DFT results

r2SCAN meta-GGA run on tetragonal IrRh9V2 (space group P4/mmm) finished: interband ε2 (0.5 eV) = 170, interband ε2 (0.75 eV) = 111, interband ε2 (1 eV) = 96, interband ε2 (1.25 eV) = 78, interband ε2 (1.5 eV) = 63, interband ε2 (2 eV) = 50
r2SCAN meta-GGA run on orthorhombic Na3NpO6H2 (space group Fdd2) finished: shear modulus = 15.3 GPa, Young's modulus = 40.8 GPa, Poisson ratio = 0.33, density = 4.42 g/cm³, hydrostatic bulk modulus = 39.6 GPa, universal anisotropy index = 0.68
r2SCAN meta-GGA run on monoclinic Tl2Ag3P3O12 (space group C2/c) finished: electron density of states mass = 0.40 m_e, effective density of conduction states at 300 K = 6.3e+18 per cm³, distance to the next conduction band = 1.49 eV, hole mass = 10 m_e, hole density of states mass = 13 m_e, effective density of valence states at 300 K = 1.2e+21 per cm³
r2SCAN+U run on orthorhombic Co2Rb2O3 (space group Pnma) finished: electron mass (along b) = 0.77 m_e, electron mass (along a) = 0.80 m_e, electron mass (along c) = 0.90 m_e
r2SCAN meta-GGA run on Ba2LaIr (space group R3m) finished: field gradient Vzz (La) = 3.69 ×10²¹ V/m², field gradient's asymmetry (La) = 0.00, quadrupole coupling size (La) = 18.4 MHz, highest NQR line (La) = 3.94 MHz
r2SCAN+rVV10 run on trigonal PuYCsI6 (space group P312) finished: mean electron mass = 6.10 m_e
r2SCAN meta-GGA run on monoclinic PuSc2Na3S6 (space group C2/m) finished: energy above hull = 13 meV/atom, cohesive energy = 4.67 eV/atom, density = 3.85 g/cm³, formation energy with spin-orbit coupling = -1.973 eV/atom
r2SCAN meta-GGA run on Ti5Ge4 (space group P41212) finished: states at the Fermi level = 0.66 per eV per atom
r2SCAN meta-GGA run on cubic Ga16Ir7Ti6 (space group Fm-3m) finished: unscreened plasma energy of free electrons = 2.33 eV, plasmonic quality −ε1/ε2 at 633 nm = 0.10, sunlight absorbed by an opaque piece = 43 %, daylight through a 10 nm film = 21 %, mean interband ε2 from 800 to 2500 nm = 32
r2SCAN meta-GGA run on tetragonal AgYO (space group P4/nmm) finished: electrons per atom (filled shells, Ag 4d) = 9.8, band centre from the Fermi level (filled shells, Ag 4d) = -4.92 eV, electrons per atom (filled shells, Y 4d) = 1.4, band centre from the Fermi level (filled shells, Y 4d) = -4.65 eV, electrons per atom (filled shells, O 2p) = 4.9, band centre from the Fermi level (filled shells, O 2p) = -5.20 eV
r2SCAN meta-GGA run on rhombohedral SnZn8Au6 (space group R-3) finished: colour CIELAB (L*) = 85, colour CIELAB (a*) = 2, colour CIELAB (b*) = -1, colour CIELAB (C*) = 2
r2SCAN meta-GGA run on monoclinic Sc6CO2N2 (space group C2/m) finished: field gradient Vzz (N) = 0.84 ×10²¹ V/m², field gradient's asymmetry (N) = 0.22, quadrupole coupling size (N) = 0.414 MHz, highest NQR line (N) = 0.334 MHz
r2SCAN+rVV10 run on hexagonal Zn3SrAs3 (space group P63/m) finished: field gradient Vzz (Sr) = -3.75 ×10²¹ V/m², field gradient's asymmetry (Sr) = 0.00, quadrupole coupling size (Sr) = 27.6 MHz, highest NQR line (Sr) = 4.61 MHz, field gradient Vzz (Zn) = 4.84 ×10²¹ V/m², field gradient's asymmetry (Zn) = 0.24
r2SCAN meta-GGA run on hexagonal V5Si3B (space group P63/mcm) finished: plasma frequency = 2.93 eV, rms Fermi velocity = 2.61 ×10⁵ m/s, resistivity times mean free path = 16.0 ×10⁻¹⁶ Ω m², lowest plasma frequency = 2.73 eV, highest plasma frequency = 3.28 eV, resistivity times mean free path along best axis = 13.4 ×10⁻¹⁶ Ω m²
r2SCAN meta-GGA run on trigonal CdAgLaAs2 (space group P3m1) finished: energy above hull = 0.0 meV/atom, cohesive energy = 3.56 eV/atom, density = 6.95 g/cm³
r2SCAN+rVV10 run on C10H24N2NiO6 (space group C2) finished: magnetisation = 0.064 T